crystal, case, method, remark, result
SiH3* → SiH2* + H* on Ni(111), -, harmonic transition-state theory on optB88-vdW//rev-vdW-DF2, the same calculation in rev-vdW-DF2 missed its lab check on barriers, "log10 kb (s⁻¹ per site, unit coverages) at 300 °C 10.6"
"Mo(110) surface reaction step Al(CH3)3(s) + MoO2Cl2(s) → Al(CH3)3Cl(s) + MoO2Cl(s), with (s) denoting an adsorbed surface species", -, harmonic transition-state theory on RPBE//rev-vdW-DF2, "a pose with a barely broken bond is lower; only an estimate, as no saddle converged", "log10 kb (s⁻¹ per site, unit coverages) at 300 °C 4.2"
RuO(C6H6)* → Ru(C6H6)* + O* on Ru(10-15), -, harmonic transition-state theory on RPBE//rev-vdW-DF2, "the barrier may be too low, as DFT didn't follow the whole path", "log10 kb (s⁻¹ per site, unit coverages) at 300 °C 4.2"
fragmentation of surface-bound Mo(CO)2 into surface-bound Mo(CO) and CO on the (001) face of beta-Mo2N terminated by molybdenum and nitrogen, -, harmonic transition-state theory on optB88-vdW//rev-vdW-DF2, the same calculation in rev-vdW-DF2 missed its lab check on barriers; the saddle has no imaginary mode on a rigid slab, "log10 kb (s⁻¹ per site, unit coverages) at 300 °C 10.9"
TiCl4* + SiH3* → TiCl3* + SiH3Cl* on C54-TiSi2(111) (Si termination), -, harmonic transition-state theory on r2SCAN+rVV10//rev-vdW-DF2, the same calculation in rev-vdW-DF2 missed its lab check on barriers; a pose with a barely broken bond is lower; further bonds break past the saddle, "log10 kb (s⁻¹ per site, unit coverages) at 300 °C 9.7"
reaction H2O* + Br* → HBr* + OH* on Si-terminated tetragonal MoSi2(112), -, harmonic transition-state theory on optB88-vdW//rev-vdW-DF2, the same calculation in rev-vdW-DF2 missed its lab check on barriers, "log10 kb (s⁻¹ per site, unit coverages) at 300 °C 12.1"
the reaction HCOOH* + F* → HCOO* + HF* on Rh(111), -, harmonic transition-state theory on optB88-vdW//rev-vdW-DF2, the same calculation in rev-vdW-DF2 missed its lab check on barriers; a lower minimum than the products' lies just after the saddle, "log10 kb (s⁻¹ per site, unit coverages) at 300 °C 8.1"
reaction Si(CH3)3(N(C(CH3)(NCH3))(CH3))* → Me-amd* + Si(CH3)3* on Cu(111), "Me-amd: N,N'-dimethylacetamidinate", harmonic transition-state theory on RPBE//rev-vdW-DF2, -, "log10 kb (s⁻¹ per site, unit coverages) at 300 °C -4.6; reactive sticking coefficient at 300 °C (log10) -29.9"